Simulation summary

crystal	symmetry	method	result
AlAsTe	P2₁3	r²SCAN	mean Bader basin volume (Al) 7.5 Å³; mean Bader basin volume (As) 28.4 Å³; mean Bader basin volume (Te) 33.2 Å³
Hf₁₀NbAlSb₄	I422	r²SCAN	mean Bader basin volume (Hf) 17.9 Å³; mean Bader basin volume (Nb) 23.8 Å³; mean Bader basin volume (Al) 20.2 Å³; mean Bader basin volume (Sb) 29.4 Å³
ZnNi₄O₆	Cmcm	r²SCAN+U	mean Bader basin volume (Zn) 8.8 Å³; mean Bader basin volume (Ni) 8.0 Å³; mean Bader basin volume (O) 10.2 Å³
Ba₃LaAl₂O₈	P2/c	r²SCAN	mean Bader basin volume (Ba) 24.8 Å³; mean Bader basin volume (La) 17.6 Å³; mean Bader basin volume (Al) 3.6 Å³; mean Bader basin volume (O) 16.9 Å³
Ca₂MgSnCl₈	P2/m	r²SCAN+rVV10	mean Bader basin volume (Ca) 13.2 Å³; mean Bader basin volume (Mg) 5.7 Å³; mean Bader basin volume (Sn) 22.4 Å³; mean Bader basin volume (Cl) 32.6 Å³
LaSbO₄	P2₁/c	r²SCAN	mean Bader basin volume (La) 19.3 Å³; mean Bader basin volume (Sb) 9.1 Å³; mean Bader basin volume (O) 15.2 Å³
Sc₆Rh₂Zn	Immm	r²SCAN	mean Bader basin volume (Sc) 15.0 Å³; mean Bader basin volume (Rh) 30.2 Å³; mean Bader basin volume (Zn) 33.3 Å³
PbHgI2	R3m	r²SCAN+rVV10	mean Bader basin volume (Pb) 26.6 Å³; mean Bader basin volume (Hg) 46.4 Å³; mean Bader basin volume (I) 46.7 Å³
La₆GeSb₂Te₃	C2/m	r²SCAN+rVV10	mean Bader basin volume (La) 24.5 Å³; mean Bader basin volume (Ge) 38.7 Å³; mean Bader basin volume (Sb) 43.6 Å³; mean Bader basin volume (Te) 43.9 Å³
W₂CrIr₉	P4/mmm	r²SCAN	mean Bader basin volume (W) 11.8 Å³; mean Bader basin volume (Cr) 9.2 Å³; mean Bader basin volume (Ir) 15.5 Å³
Zr₂CuZn₃	Pmm2	r²SCAN	mean Bader basin volume (Zr) 15.4 Å³; mean Bader basin volume (Cu) 16.9 Å³; mean Bader basin volume (Zn) 17.4 Å³
Rb₂PbSb₂	C2/m	r²SCAN+rVV10	mean Bader basin volume (Rb) 30.5 Å³; mean Bader basin volume (Pb) 37.5 Å³; mean Bader basin volume (Sb) 47.1 Å³
MoCoP₂	Pnma	r²SCAN	mean Bader basin volume (Mo) 12.7 Å³; mean Bader basin volume (Co) 9.8 Å³; mean Bader basin volume (P) 14.1 Å³
La4Pd2O	I4/mmm	r²SCAN	mean Bader basin volume (La) 25.0 Å³; mean Bader basin volume (Pd) 35.2 Å³; mean Bader basin volume (O) 13.1 Å³
ScRh3Si7	R-3c	r²SCAN	mean Bader basin volume (Sc) 10.9 Å³; mean Bader basin volume (Rh) 19.0 Å³; mean Bader basin volume (Si) 13.2 Å³
(NH₄)₂SO₄	Pnma	r²SCAN+rVV10	mean Bader basin volume (N) 15.3 Å³; mean Bader basin volume (H) 2.5 Å³; mean Bader basin volume (S) 3.6 Å³; mean Bader basin volume (O) 16.7 Å³